DFT results

La2Co3Ni7 (space group No. 191) by r²SCAN -> magnetization M 0.60 μ_B/atom
Cu2NiWO5 (space group P-1) by r2SCAN+U -> volume per atom 12.3 Å³ per atom